According to optB88-vdW, the zirconium aluminum carbide Zr₅Al₂C₃ in R3̄m (uniaxial [112̄0] strain of +1.5%) has an electronic DOS in a window of about ±0.2 eV centered on the Fermi energy of 0.300 states/eV per atom.